Simulation summary

monoclinic hafnium(IV) oxide, nearest-neighbor Lu_Hf–Lu_Hf pair, net spin 1 μB at charge -1 and 0 μB at charge -2, in a metastable form at charge -2 | DD-r²SCAN (remark: one charge is never the lowest (negative U); the pair isn't bound at some charges; such values missed their lab check) | vertical emission energy if radiative (electron capture at charge -1) 3.80 eV